Simulation summary

rev-vdW-DF2 gives N2H4(ads) → NH2NH(ads) + H(ads) on Mo(110) at a C6H6 precoverage of 1.1 nm⁻² (cell cross-section 1.75 nm^2) (remark: this method missed its lab check on clean surfaces' barriers; any barrier to entering the layer is left out) a TS energy vs. gas-phase reactant of -1.06 eV.

r2SCAN ΔSCF gives the magnesium–silicon complex (Mg_Hf–Si_Hf) in ordered Hf0.5Zr0.5O2 (No. 7) (polar orthorhombic phase, Hf and Zr in alternate (001) planes, charge -2, atom: O with 1 Si at 1.69 Å, 2 Zr at 2.15 to 2.33 Å and 1 Mg at 2.19 Å, 1.7 Å from the defect) (remark: such values missed their lab check) a ΔEB(O 1s) relative to the same site in the perfect lattice of 1.06 eV, an O 1s core-level binding energy shift relative to the average over O sites in the perfect crystal of 0.84 eV, an O 1s initial-state CLS vs. the equivalent site in defect-free bulk of 0.50 eV and a ΔEB(O 1s) due to final-state effects (vs. the same site in the pristine host) of 0.56 eV.

RPBE//rev-vdW-DF2 predicts that cyclo[C(CH3)(SiH3)CHCHCHCH](ads) on HfSi(210) (Si-terminated, axis convention b < c < a) (remark: the same calculation in rev-vdW-DF2 missed its lab check) has a chemisorption or physisorption energy (negative if bound) of -0.56 eV and a formation energy taking CH4(g), SiH4(g) and H2(g) as reference states of 6.95 eV.

PBEsol ΔSCF on HSE06 geometries predicts that an O atom (bonded to 4 Hf at 2.20 to 2.46 Å; 1.3 Å from the defect's centre; 3.0 Å into the amorphous HfO2 from the interface) at an O vacancy (charge +2; 3.7 Å into the amorphous HfO2 from the interface) in a stack of amorphous HfO2 on amorphous InGaZnO4 (remark: atoms' shifts narrowly missed their lab check; one small model of the interface; includes a wider rearrangement of the stack) has an oxygen 1s binding energy minus its average over the interior of the amorphous HfO2 lacking the defect of 0.91 eV, an initial-state O 1s CLS vs. the mean line of the defect-free a-HfO2 interior of 1.05 eV and an O 1s final-state shift, referenced to the mean peak position in the interior of the pristine amorphous HfO2 of -0.14 eV.